DFT results

r2SCAN gives MnCrAl2B2 (space group C2/m, #12) (remark: doubtful: it includes the strain energy of another functional's geometry) an energy of mixing from MnAlB and CrAlB in the Cmmm structure of 1.241 meV/atom.